| Crystal | Space group | System | Method | Remark | Result |
|---|---|---|---|---|---|
| Ta2AlC | P63/mmc | Si diffusion by exchange with a vacancy, Al-site substitutional–vacancy pair, vacancy also on the Al site | DFT-r2SCAN | - | Bader charge of Si in the lowest-energy configuration -1.20 e; magnetic moment of Si in the lowest-energy state 0 μ_B; relaxation volume in the lowest-energy state -4.7 Å³; nearest silicon-tantalum separation in the lowest-energy state 2.73 angstrom; nearest silicon-aluminum separation in the lowest-energy state 3.00 angstrom |
| CH3CH2CH2N(CH3)CH3* → CH3CHCH2N(CH3)CH3* + H* on Al/Cu-terminated θ-CuAl2(101) | - | - | optB88-vdW//rev-vdW-DF2 | not checked against measurements | energy of reaction with all species adsorbed separately 0.44 eV |
| the reaction TiCl4* → TiCl3* + Cl* on Al-terminated Al3Ti(110) precovered with 17.1 H per nm² | - | 1.4 nm² cell | harmonic transition-state theory on r²SCAN+rVV10//rev-vdW-DF2 | the same calculation in rev-vdW-DF2 missed its lab check on clean surfaces' barriers; an adsorbed state may be short-lived; the search may have missed a lower arrangement of the layer; may be too fast, as any rise to the separated fragments isn't counted | base-10 logarithm of the forward reaction rate constant in s⁻¹ at 200 °C 9.7; base-10 logarithm of the forward reaction rate constant in s⁻¹ at 300 °C 10.1; base-10 logarithm of the forward reaction rate constant in s⁻¹ at 400 °C 10.4 |
| protolysis VOCl3 + (CH3)2NNH2 → VO(CH3N(CH3)NH)Cl2 + HCl (gas phase) | - | - | ωB97X-D3(BJ) | - | ΔS_rxn at 298 K and 1 bar -33.1 J/(mol K); zero-point vibrational energy contribution to the heat of reaction -9.4 kJ mol⁻¹ |
| F⁻-induced Ge-Si bond rupture with NH4⁺ present in the GeH3-SiH3 cluster model of SiGe in aqueous media | - | explicit solvation by 3 extra waters, 1 molar etchant in preassociated form, direct channel, not via an adduct | B3LYP-D4/C-PCM | this method missed its lab check; rough, as its top isn't a saddle; ωB97M-V's barriers for Ge and SiGe are far above those from measured etch rates | Gibbs free energy increase at 25 °C between the two points that define the ωB97M-V barrier 180.7 kJ mol⁻¹ |
| amorphous gallium zinc oxide with an atomic Ga:Zn ratio of 1:1 | - | metal with a share of the trapped electrons at an O vacancy holding one H (charge -1; with two electrons trapped on metals) | r²SCAN ΔSCF | not checked against measurements; a learned potential made the glass; some sites may ionize in a larger cell; some sites aren't minima in HSE06; some sites include a lasting rearrangement of the glass | 1σ of the Zn 2p CLS (N = 23 sites with Zn as that atom) 0.34 eV |
| reaction SiH3CH3* → CH3* + SiH3* on Si-terminated NbSi2(10-12) precovered with 7.8 CH3 per nm² | - | cell cross-section 1.53 nm^2 | RPBE//rev-vdW-DF2 | the barrier may be far too high, as the path may not begin at the reactant's lowest pose; the surface itself rearranges; the layer rearranges into a higher form than its reference, and a lower one may exist; may include a further rebuilding of the surface; only an estimate, as no saddle converged | ETS relative to the gas-phase reactant 2.50 eV |
| reaction Rh(EtCp)(cod)* + O* → Rh(cyclo[C(CHCH3)CHCHCHCH])(cod)* + OH* on Rh(111) precovered with 7.6 O per nm² | - | 1.57 nm² cell, cod: 1,5-cyclooctadiene | optB88-vdW//rev-vdW-DF2 | the same calculation in rev-vdW-DF2 missed its lab check on clean surfaces' barriers; includes a transfer of charge that depends on the cell, and is probably overstated; the layer has a lower arrangement that the search missed; the search may have missed a lower arrangement of the layer; a lower minimum lies just before the saddle | activation energy Ea (reference: reactants adsorbed separately) 0.77 eV |
| gaseous HfCl(NMe2) | - | name: chloro(dimethylamido)hafnium | G0W0@ωB97X-D3(BJ)//ωB97X-D3(BJ) | not checked against measurements; the spin-orbit correction may lower a closed shell slightly too much | vertical ionization energy from occupied level 7 (counted from the HOMO, degenerate levels as one) 13.7 eV; vertical ionization energy from occupied level 8 (counted from the HOMO, degenerate levels as one) 14.5 eV; vertical ionization energy from occupied level 9 (counted from the HOMO, degenerate levels as one) 15.7 eV; vertical ionization energy from occupied level 10 (counted from the HOMO, degenerate levels as one) 16.2 eV; vertical ionization energy from occupied level 11 (counted from the HOMO, degenerate levels as one) 20.5 eV; vertical ionization energy from occupied level 12 (counted from the HOMO, degenerate levels as one) 23.4 eV |
| ZB GaAs | - | Zn–vacancy defect pair (Zn(Ga)–V(As)), charge +1, spin 1/2, about Cs symmetry, nucleus: As with 4 Ga at 2.45 to 2.47 Å, 2.45 Å from the atom with the most spin | DD-PBE0 on HSE06 geometries | this charge is never the stable one; the isotropic part lacks core polarization | ⁷⁵As isotropic hfcc 29.7 MHz; axial hyperfine interaction parameter b for ⁷⁵As (where A∥ = a + 2b) 14.4 MHz |
| amorphous In-Ga-Zn oxide (In:Ga:Zn = 2:3:1) | - | Zn atom (with a share of the trapped electrons; neighbours O at 1.90, 1.96 and 2.08 Å; nearest metal Zn at 2.62 Å; 3.04 Å from the defect) at interstitial H (charge -1; as a hydroxyl; nearest metals Ga at 2.3 Å, In at 2.8 Å, In at 2.8 Å, In at 2.9 Å and Ga at 2.9 Å) | DFT-r2SCAN | not checked against measurements; a learned potential made the glass; metals trap two of the electrons, and in HSE06 such forms are almost never as stable as charge +1; includes a lasting rearrangement of the glass; without the cell's charged background, about 0.2 eV higher per unit of positive charge; with the core hole its sign may differ | initial-state contribution to the Zn 1s binding energy shift from the average over Zn atoms in the defect-free film 0.92 eV; initial-state zinc 1s core-electron binding energy minus that of the same atom without the defect 0.74 eV |
| a free-standing (101) film of 6 cation layers cut from anatase (I41/amd) TiO2 | - | 2×1 cell, bare, doped with 2 Gd for Ti and 1 O vacancy per 39 Å² cell, dopants in the outermost cation layer | one-shot HSE06 on r²SCAN+rVV10 orbitals and geometries | not checked against measurements; the k-mesh can miss a band edge; 4f levels left out | IP (surface near the dopants) 7.05 eV; ionisation energy of the far face 8.39 eV |